crystal & system & theory & perpendicular kinetic energy E$_⊥$ of Ti at 47.13 fs [eV] & perpendicular kinetic energy E$_⊥$ of Ti at 57.1 fs [eV] & perpendicular kinetic energy E$_⊥$ of Ti at 70.62 fs [eV] & perpendicular kinetic energy E$_⊥$ of Ti at 85.46 fs [eV] \\
\hline
bare rutile TiO2(110) & recoil ejection of Ti from the surface, kick along the outward normal to the Ti atom, which has 5 Ti-O bonds to the surface and lies 1.44 Å below the highest atom, 1.15 nm² cell at 0 K, one trajectory after a recoil of 27.24 eV & r2SCAN molecular dynamics & 5.64 & 4.37 & 3.51 & 3.02 \\